First-principles data

| Crystal | System | Functional | Co–C distance in the transition state, breaking bond [Å] | Imaginary frequency of the transition state (magnitude, rigid slab) [cm^-1] | net charge on the adsorbate at the saddle point (Bader partitioning) [e] | Zero-point energy correction to the forward activation energy [eV] |
|---|---|---|---|---|---|---|
| elementary step Co(CO)3(NO)* → Co(CO)2(NO)* + CO* over the Co/Si termination of CoSi(100) after deposition of 20.5 Co atoms per nm² | in-plane cell area 1.17 nm² | rev-vdW-DF2 | 2.33 | 111 | -1.62 | -0.01 |